DFT results

## rutile TiO2 (space group P42/mnm), vacancy of Ti, charge -3, spin 1/2, about C1 symmetry, nucleus: Ti with 6 O at 1.87 to 2.03 Å, 1.99 Å from the atom with the most spin
DD-PBE0 on HSE06 geometries results
remark: this charge is never the stable one
⁴⁷Ti isotropic hyperfine coupling constant: 3.23 MHz
anisotropic HFCC b(⁴⁷Ti) in A∥ = A_iso + 2b: -0.18 MHz
C_Q(⁴⁷Ti): 19.4 MHz
integrated spin magnetization in the atom's Voronoi volume: -0.032 electrons

## amorphous In2O3, O atom (bonded to 3 In at 2.04 to 2.10 Å) (the 3rd highest in coupling of 3 such), melt-quench model no. 1, without defects
HSE06 on r²SCAN geometries results
remark: such values missed their lab check; a learned potential made the glass
¹⁷O quadrupole coupling C_Q (eQV_zz/h): 3.78 MHz

## cubic Y2O3 (space group Ia-3, cubic), Pt(Y) defect, at the 24d position, 6 × O at ⟨d⟩ = 2.28 Å
G0W0 from r²SCAN + r²SCAN relaxation energies results
remark: spin-orbit coupling matters here, and is left out; less sure for a partly filled d or f shell; the host's gap may be too narrow; a doubtful quasiparticle; not converged with the cell's size; not checked against measurements
(3−/−) thermodynamic transition level above the valence band edge: 4.10 eV

## gas-phase reaction GeI4 + H2O → GeI3(OH) + HI
ωB97M(2)//PBE0-D3(BJ) results
remark: not checked against measurements
ΔrH(298 K): 47.0 kJ/mol